Compound & System & Method & Remark & Result \\
\hline
silicon-rich amorphous SiN:H containing 13 at.% hydrogen (modeled as Si$_{52}$N$_{56}$H$_{16}$) & reaction Si-Si + HCl → Si-Cl + H-Si of one molecule with one Si-Si bond, at one 2.43 Å bond picked for a low transition state, with the attacked Si bonded to 1 H, 2 N and 1 Si, and the leaving Si to 3 N and 1 Si at angles of 91°, 98° and 145° to the bond, with the molecule beside it, before it reacts & r2SCAN+rVV10 & the glass is a bond-switching model & Bader charge on Si at the site of attack 2.28 e; Bader charge on the leaving Si atom 2.20 e; q$_{Bader}$(Cl of the molecule) -0.42 e; q$_{Bader}$(transferred H) 0.36 e \\
amorphous SiOCN (hydrogen content 11 at.%, cell composition Si$_{40}$O$_{40}$N$_{18}$C$_{10}$H$_{14}$) & reaction Si-O + HBr → Si-Br + H-O of one molecule with one Si-O bond, product of attack on Si bonded to 2 O and 2 C at one representative 1.64 Å bond, displacing O bonded to 2 Si at 120° to that bond & r2SCAN+rVV10 & the glass is a bond-switching model & Bader charge on Si at the site of attack 2.79 e; Bader charge on the leaving O atom -1.46 e; q$_{Bader}$(Br of the molecule) -0.66 e; q$_{Bader}$(transferred H) 0.65 e \\